α-quartz SiO₂(0001) with a geminal silanol density of 9.7 × 10^14 OH/cm², etch step (*O)2SiF2 + HF(g) + NH3(g) → (*O)SiF3 + *OH + NH3(g) (HF breaking the Si-O back bond, with NH3 as the proton's relay), 1.44 nm² slab cell | HSE06-D3(BJ)//r2SCAN+rVV10 (remark: r2SCAN+rVV10 missed its lab check on barriers; a barrierless path may exist; a higher saddle may lie on the way; the saddle covers only a later part of the step) | ΔE‡ relative to the adsorbed state: 1.19 eV | transition-state energy relative to the separated reactants: -0.30 eV
clean Ge(111)-2×2 with adatoms, reaction Si3H8(g) → SiH(SiH3)2* + H* (dissociative adsorption; SiH(SiH3)2 goes to the Ge rest atom and H to the Ge adatom) at an adatom and the nearest rest atom (bare Ge and bare Ge), 1.66 nm² cell | rev-vdW-DF2//r2SCAN+rVV10 (remark: r2SCAN+rVV10 missed its lab check on barriers) | transition-state energy relative to the adsorbed state: 0.77 eV | transition-state energy relative to the separated reactants: 0.31 eV | reverse reaction barrier: 0.56 eV | effective energy barrier (largest climb from any state to any later state on the path): 0.77 eV